DFT results

crystal & symmetry & system & method & remark & result \\
\hline
ring adsorbate cyclo[CH(SiI$_{3}$)CHCHCHCH] on MoSi$_{2}$(110), tetragonal, Mo/Si-terminated & - & - & optB88-vdW//rev-vdW-DF2 & the same calculation in rev-vdW-DF2 missed its lab check; some starts fell apart, so it may be short-lived & adsorption energy E$_{ads}$ (negative = bound) -3.03 eV; formation energy referenced to gas-phase HI, SiH$_{4}$, CH$_{4}$ and H$_{2}$ 0.68 eV \\
amorphous-phase Co$_{50}$Ti$_{50}$ & - & liquid-quenched, ferromagnetic initialisation, clamped nuclei & PBEsol + Kubo-Greenwood & this method missed its lab check on glasses; a learned potential made the glass & residual resistivity for spin along the initial magnetization, that channel alone 340 μΩ cm; channel-resolved ρ$_{0}$, spin antiparallel to the initial moments 340 μΩ cm \\
amorphous SiOCN containing 11 atomic percent hydrogen (modeled as Si$_{40}$O$_{40}$N$_{18}$C$_{10}$H$_{14}$) & - & reaction Si-C + HCl → Si-Cl + H-C of one molecule with one Si-C bond, bond with min. E$_{TS}$ among those tested & rev-vdW-DF2 on r2SCAN+rVV10 geometries & barely checked against measurements; the glass is a bond-switching model; probably about 0.2 eV too low, to judge by coupled cluster on molecules; a higher saddle may lie on the way & activation barrier ΔE‡ referenced to the molecule's most stable precursor state at the bond 0.86 eV \\
amorphous In-Ga-Zn oxide (In:Ga:Zn = 2:3:1) & - & O atom (bonded to 1 In, 1 Ga and 1 Zn at 1.86 to 2.10 Å), defect-free, quenched sample 8 & r²SCAN & such values missed their lab check; a learned potential made the glass & oxygen-17 quadrupolar coupling C_Q 4.64 MHz; electric field gradient asymmetry parameter 0.81 \\
gallium nitride & - & (Li$_{Ga}$–P$_{N}$) defect complex, charge -1, spin 1/2, about C3v symmetry, nucleus: Ga with 3 N at 1.93 to 1.95 Å and 1 P at 2.24 Å, 2.24 Å from the atom with the most spin, mean of 3 alike & HSE06 & the isotropic part lacks core polarization & A$_{iso}$(⁶⁹Ga) -21.6 MHz; dipolar hyperfine coupling T(⁶⁹Ga) (A∥ = A$_{iso}$ + 2T) 5.18 MHz \\
dinickel silicide & Pnma, #62 & Pt$_{Si}$ center & PBEsol on r2SCAN geometries & not checked against measurements & defect formation energy of dissolved Pt, chemical potentials fixed by bulk Pt and bulk Si 2.09 eV \\
cubic Y2O3 & Ia-3 & Sb on Y's site, on the Y site with 6 O neighbours at a mean 2.28 Å, net spin 1 μB at charge -1 and 0 μB at charge -2 & HSE06 & one charge is never the lowest (negative U); the host also self-traps holes; such values missed their lab check & photoluminescence linewidth at 0 K for recombination of a valence-band hole with the defect in charge state -2 0.46 eV \\
titanium carbide & Fm$\bar{3}$m, #225 & He at a vacancy trap on the C sublattice, He with 6 Ti and 12 C neighbors & r²SCAN & - & shortest He-Ti interatomic distance 2.35 Å; shortest He-C interatomic distance 3.04 Å; He offset from the closest perfect-lattice C position (a vacancy) 0.00 Å \\
isolated Pd adatom at the A-type step (square microfacet) of Os(0001) & - & - & r2SCAN+rVV10 & - & ΔE(terrace → step foot) -1.150 eV \\
Ag at the coincidence interface of Mo(110) with Ta-terminated WC-type TaN(0001) & - & substituting on the most compressed Mo site, one solute atom per 1.05 nm², matched at 15:14 surface cells, rotated by 0.4°, TaN strained by 1.4% and -0.7% & r²SCAN & not checked against measurements; an idealized interface, with no sites tried inside the TaN & solute segregation energy, referenced to a substitutional site in bulk Mo (negative values favour segregation) 0.23 eV \\
amorphous HfO2 on amorphous Al2O3 & - & Hf atom (bonded to 5 O at 1.89 to 2.37 Å; 1.7 Å from the defect's centre; 0.5 Å into the amorphous HfO2 from the interface) at an O vacancy (charge 0; 0.5 Å into the amorphous HfO2 from the interface) in a stack & PBEsol ΔSCF on HSE06 geometries & atoms' shifts narrowly missed their lab check; one small model of the interface; the frozen core made Hf's shifts 21% too large in test molecules & Hf 4f CLS vs. the same atom with the defect absent -0.85 eV; contribution of initial-state effects to the hafnium 4f XPS shift compared with the same atom without the defect -0.61 eV; final-state component of the Hf 4f CLS vs. the same atom in the defect-free cell -0.24 eV \\
tetragonal STO & I4/mcm, #140 & (Na$_{Sr}$–Sc$_{Ti}$) defect complex, charge -1, spin 1/2, about C1 symmetry, nucleus: O with 2 Ti at 1.92 to 2.01 Å and 2 Sr at 2.65 to 2.71 Å, 2.7 Å from the atom with the most spin & PBEsol on HSE06 geometries & this charge is never the stable one; some of the distortion may be the host's own & a$_{iso}$(¹⁷O) -3.13 MHz; A$_{dip}$(¹⁷O) (A∥ = A$_{iso}$ + 2A_dip) -8.71 MHz; ¹⁷O quadrupole coupling constant -1.27 MHz; N↑ − N↓ in the atom's Voronoi cell 0.055 electrons \\
In$_{2}$O$_{3}$ in the amorphous state & - & O atom (bonded to 4 In at 2.12 to 2.20 Å), defect-free quenched configuration #5 & r²SCAN & such values missed their lab check; a learned potential made the glass & oxygen-17 quadrupolar coupling C_Q -2.33 MHz; electric field gradient asymmetry parameter 0.35 \\
wurtzite AlN with Mg on 16.7% of the cation sites and Zr on 16.7% of the cation sites & - & (0001) film at +2% biaxial strain, one quasi-random Al32Mg8Zr8N48 cell, uniform polarization reversal through the layered hexagonal structure & HSE06 on r2SCAN+rVV10 geometries & not checked against measurements & ferroelectric switching barrier 136.9 meV per formula unit \\
WBr5* + AlH2* → WBr4* + AlH2Br* on W(110) & - & - & optB88-vdW//rev-vdW-DF2 & this method puts whole depositions too far uphill & reaction energy with each species adsorbed separately -0.96 eV \\
shorted BaTiO$_{3}$-based FeCAP (P4mm phase, (001) orientation) with Pt(001) electrodes & - & 17 cation planes, terminated in BaO, fcc platinum electrodes lattice-matched to the film, ideally abrupt single domain, all top-interface outermost cations Pb-substituted, polarization directed away from the top interface, numbering from the interface P points away from & r2SCAN+rVV10 & not checked against measurements & out-of-plane polar cation–anion displacement in cation layer 7 0.14 Å; out-of-plane polar cation–anion displacement in cation layer 8 0.15 Å; out-of-plane polar cation–anion displacement in cation layer 9 0.14 Å; out-of-plane polar cation–anion displacement in cation layer 10 0.15 Å; out-of-plane polar cation–anion displacement in cation layer 11 0.14 Å; out-of-plane polar cation–anion displacement in cation layer 12 0.15 Å \\